Calculated properties

SnNa2O2 (space group Pbca, no. 61) | r²SCAN+rVV10 | theoretical density: 4.08 g/cm3 | energy above the convex hull of competing phases: 26 meV atom⁻¹ | atomisation energy per atom: 3.90 eV atom⁻¹
La4Ca2Ge2I7 (space group C2/m, no. 12) | r²SCAN+rVV10 | theoretical density: 4.90 g/cm3 | atomisation energy per atom: 4.21 eV atom⁻¹ | N(EF): 0.335 per eV per atom
Y2GeCl2 (space group R-3m, no. 166) | r²SCAN+rVV10 | theoretical density: 4.06 g/cm3 | energy above the convex hull of competing phases: -39 meV atom⁻¹ | atomisation energy per atom: 5.03 eV atom⁻¹
Al2LuLi (space group Fm-3m, no. 225) | r²SCAN | theoretical density: 5.14 g/cm3 | energy above the convex hull of competing phases: 180 meV atom⁻¹ | atomisation energy per atom: 3.50 eV atom⁻¹ | N(EF): 0.24 per eV per atom
AlNiSi2 (space group P3m1, no. 156) | r²SCAN | theoretical density: 3.83 g/cm3 | energy above the convex hull of competing phases: 24 meV atom⁻¹ | atomisation energy per atom: 4.77 eV atom⁻¹ | N(EF): 0.26 per eV per atom
gamma-AlTi | GGA-PBEsol | theoretical density: 3.94 g/cm3 | N(EF): 0.90 per eV per atom [observed: AlTi (γ, P4/mmm): density = 3.83 g/cm³]
Li5BCH2 (space group P-6m2, no. 187) | r²SCAN | theoretical density: 1.10 g/cm3 | energy above the convex hull of competing phases: 30 meV atom⁻¹ | atomisation energy per atom: 3.26 eV atom⁻¹ | N(EF): 0.12 per eV per atom
chalcopyrite CuBSe2 (space group I-42d) | r²SCAN | theoretical density: 5.71 g/cm3 | atomisation energy per atom: 3.97 eV atom⁻¹
PbP (space group P-6m2) | r²SCAN | theoretical density: 5.84 g/cm3 | energy above the convex hull of competing phases: 47 meV atom⁻¹ | atomisation energy per atom: 3.10 eV atom⁻¹
WHgBa2O6 (space group R-3, no. 148) | r²SCAN | theoretical density: 8.31 g/cm3 | energy above the convex hull of competing phases: 39 meV atom⁻¹ | atomisation energy per atom: 5.36 eV atom⁻¹
Zr4PdAl (space group I422) | r²SCAN+rVV10 | theoretical density: 6.79 g/cm3 | atomisation energy per atom: 5.76 eV atom⁻¹ | N(EF): 1.012 per eV per atom
TlPbTeI (space group Ama2) | r²SCAN+rVV10 | theoretical density: 7.65 g/cm3 | atomisation energy per atom: 2.93 eV atom⁻¹
ScRbF4 (space group P4/mmm, no. 123) | r²SCAN | theoretical density: 3.17 g/cm3
LaNi2Rh2Ge (space group Cmmm) | r²SCAN | theoretical density: 9.36 g/cm3 | energy above the convex hull of competing phases: 30 meV atom⁻¹ | atomisation energy per atom: 5.26 eV atom⁻¹ | N(EF): 0.58 per eV per atom
vacancy-ordered double perovskite TiRb2Br6 | r²SCAN | theoretical density: 3.93 g/cm3 | energy above the convex hull of competing phases: -59 meV atom⁻¹ | atomisation energy per atom: 3.28 eV atom⁻¹
ScP3 (space group Im-3, no. 204) | r²SCAN | theoretical density: 2.65 g/cm3 | energy above the convex hull of competing phases: 289 meV atom⁻¹ | atomisation energy per atom: 4.10 eV atom⁻¹ | N(EF): 0.49 per eV per atom